Simulation summary

[r2SCAN+rVV10] a-SiO2 (4.1 OH/nm²), band of the O-H stretch of OH bonded to Si (one mode per cell) at the reacting site after the step O-H* + O-Ru(EtCp)* → (O)2Ru* + EtCpH (earlier: Ru(EtCp)(dmpd) binds at O-H and loses dmpd as Hdmpd; dmpd = 2,4-dimethylpentadienyl), 1.5 nm² supercell (remark: one small patch, and a learned potential made the glass; the product may have lower forms): mean bond length ⟨r⟩ of the stretching bonds = 0.961 Å, longitudinal interatomic force constant (Cartesian IFC) of the bond = 50.3 eV/Å²